Simulation summary

| crystal | symmetry | system | theory | remark | calculated energy band gap [eV] |
|---|---|---|---|---|---|
| Cu2CrGeSe4 | I-42m | +3% isotropic strain within the (001) plane | MS-B86bl | - | 0.0 |
| In2PSb | P-4m2 | pressurized to 1.5 GPa | r2SCAN | - | 0.0 |
| RuCoCu2Al2 | Fmm2 | - | HSEsol | - | 0.0 |
| KBa2O6I | R-3 | +1.6% uniaxial strain along [11-20] | HSE06 | doubtful: the cells may differ in a second way, such as a distortion that only some of them made, so their differences needn't come from the stated change | 4.7 |
| Fe4Co5 | I4/mmm | - | HSE12s | - | 0.0 |
| Cl | Cmce | [100] axis strained uniaxially by +1.5% | GW (G0W0@HSE06) | doubtful: the step to a band edge, which was taken from another method's bands, may not hold here | 7.0 |
| Fe2P2O7 | C2/m | [010] axis strained uniaxially by +1% | GW (G0W0@r2SCAN) | doubtful: this method may have relaxed the cell to another structure than the given one | 2.6 |
| AgInGa5 | P4/mmm | -2.4% isotropic strain within the (110) plane | r2SCAN+SOC | - | 0.0 |
| Ba2CaNAs | P4/mmm | lattice parameters set to Sr2CaNAs values | PBEsol+D3 | - | 0.0 |
| Bi2AsSe2 | C2/m | pressurized to 4 GPa | HSE06+D3(BJ) | - | 0.2 |
| Fe4AlSi3 | P4/mmm | -2.4% biaxial (100) strain at constant perpendicular cell length | PBEsol | - | 0.0 |
| AuAg | P4/nmm | - | HSE06 | - | 0.0 |